DFT results

Calculations on Fe2Ge3 (R-3c) with r²SCAN yield a volume of 15.6 Å³ per atom.
Calculations on C18H16O3 (P-1) with r²SCAN+rVV10 yield a volume of 9.1 Å³ per atom.
Calculations on Cs2MnF6 (Fm-3m) with r²SCAN+U yield a volume of 19.9 Å³ per atom.
With r²SCAN, we obtain for Tl2AgInF6 (Fm-3m) a volume of 17.6 Å³ per atom.
With r²SCAN+rVV10, we obtain for Tl2UOF5 (I4mm) a volume of 18.6 Å³ per atom.
Calculations on Ba3SeS2 (C2/c) with r²SCAN+rVV10 yield a volume of 33.8 Å³ per atom.
Calculations on Tl2MoCl2F4 (C2/m) with r²SCAN+U yield a volume of 21.0 Å³ per atom.
With r²SCAN, we obtain for CrZn3 (Cmcm) a volume of 14.2 Å³ per atom.